{"formula": "WO2F2", "sg": "Fmm2, #42", "xc": "HSE", "calculated bandgap [eV]": 4.26}
{"formula": "Sc2PbTe", "sg": "P-6m2", "xc": "r2SCAN+rVV10", "total magnetic moment per atom [μB per atom]": 0.00}
{"formula": "TiNb2Re", "sg": "F-43m", "xc": "r²SCAN", "cell volume per atom [Å³/atom]": 16.4}
{"formula": "CaLuC4", "sg": "C2/m", "xc": "r2SCAN, for the best-conducting or the mean polarisation", "energy of the lowest-lying plasmon mode for the most conducting or the mean polarization [eV]": 2.53}
{"formula": "PdPtAl2", "sg": "Fm-3m, #225", "xc": "r²SCAN", "calculated bandgap [eV]": 0.00}
{"formula": "titanite-type CaAlTaO5", "xc": "r²SCAN", "high-frequency dielectric constant": 3.66, "lowest Γ-point optical vibrational wavenumber [1/cm]": 44, "maximum zone-center phonon frequency with LO-TO splitting [1/cm]": 945, "frequency of the softest polar mode [1/cm]": 59, "Δn(0)": 4.03}
{"formula": "SrCoP", "sg": "P63/mmc, #194", "case": "spin-unpolarized", "xc": "r²SCAN", "enthalpy of formation [eV atom⁻¹]": -0.66}
{"formula": "CsHgScSe3", "sg": "Cmcm, #63", "case": "gap: own, wavelength: 2000, thickness: 500", "xc": "r2SCAN+rVV10 with independent particles and r2SCAN+rVV10's gap", "IPA optical dielectric constant": 7.15}
{"formula": "antiperovskite SrPt3P", "xc": "r²SCAN", "intrinsic resistivity at 300 K [uOhm cm]": 179.1}
{"formula": "KVO2F2", "sg": "P21, #4", "case": "spin-unpolarized", "xc": "r2SCAN+rVV10", "calculated bandgap [eV]": 2.97}
{"formula": "ScZr2CTe", "sg": "Cmcm, #63", "xc": "r²SCAN", "enthalpy of formation [eV atom⁻¹]": -0.91}
{"formula": "InC2N3", "sg": "P-1, #2", "xc": "HSE", "calculated minimum direct energy gap [eV]": 2.73}